DFT results

According to GGA-PBEsol, Ca2InGa3Al4 (P-4m2) has an electronic density of states near the Fermi level (within about 0.4 eV) of 0.301 states/eV per atom.
According to HSE, In-site Na (Na_In) in ZnGaInO4 (R3m, rhombohedral) (1 of 7 replaced) has a calculated max. energy gap near E_F of 2.577 eV, a calculated gap between the highest occupied and lowest unoccupied levels of 0.071 eV, a total spin moment per cell of 2 μ_B and a highest spin magnetic moment among all atomic sites of 0.262 μ_B. In experiments on undoped ZnGaInO4 (phase not stated), the band gap is 3.4 eV.
At the r²SCAN level, the NiCo3Ru2 (11-20) surface (P3m1, trigonal) (t_film = 5.2 Å) shows an electronic density of states near the Fermi level (within about 0.2 eV) of 1.126 states/eV per atom, a spin polarisation in the vicinity of the Fermi level of -26.54 % and a highest spin magnetic moment among all atomic sites of 2.063 μ_B.
At the r²SCAN level, the CoIrGe4 (101) surface (P4/mmm, tetragonal) (t_film = 10.0 Å) (remark: doubtful: the cells may differ in a second way, such as a distortion that only some of them made, so their differences needn't come from the stated change) shows a surface formation energy of 0.92 J/m².
At the rSCAN level, the Cd3Mg2STe4 (11-20) surface (R3m, rhombohedral) (t_film = 8.9 Å) shows an EA of 3.60 eV.
At the HSE level, the (001) face of roterbärite (BiPdCuSe3) (t_film = 13.3 Å) shows an IP of 5.59 eV.
According to WC, the WK3S4 (001) surface (I-43m, cubic) (t_film = 11.4 Å) (remark: doubtful) has an electronic density of states near the Fermi level (within about 0.2 eV) of 0.728 states/eV per atom.
At the LDA level, the (110) surface of HgGeSe (Pmn21) (6.6 Å film) shows a calculated minimum direct band gap of 0.952 eV.
According to r²SCAN+rVV10, Sn6Au3Ni2Co (C2/m, monoclinic) has an electronic density of states near the Fermi level (within about 0.4 eV) of 0.455 states/eV per atom.
According to r²SCAN, the AlCu3Co (110) surface (I4mm, tetragonal) (t_film = 7.5 Å) has a work function Φ of 4.54 eV.
At the r²SCAN+SOC level, In-site Cd (Cd_In) in InPdMg5 (P4/mmm, tetragonal) (1 of 4 replaced) (remark: doubtful: it includes the strain energy of another functional's geometry) shows an energy of substitution of 0.35 eV.
At the r²SCAN level, a neutral H interstitial defect (H_i) in SnGa4Pd3Ba2 (C222, orthorhombic) (30-atom supercell, referenced to the pure elements) shows a ΔE_f of -0.08 eV.